Simulation summary

| Crystal | Symmetry | System | Theory | Remark | Three-axis average of the transverse orbital MR at a field-mean free path product of 100 T nm [%] | Three-axis average of the transverse orbital MR at a field-mean free path product of 1000 T nm [%] | Orbital LMR at B × MFP = 100 T nm (mean of three axes) [%] | Orbital LMR at B × MFP = 1000 T nm (mean of three axes) [%] |
|---|---|---|---|---|---|---|---|---|
| tetragonal CoLaGe3 | I4mm | structure optimized with r2SCAN | r²SCAN + Boltzmann transport with a constant mean free path | not checked against measurements | 0.78 | 30 | 0.31 | 9.9 |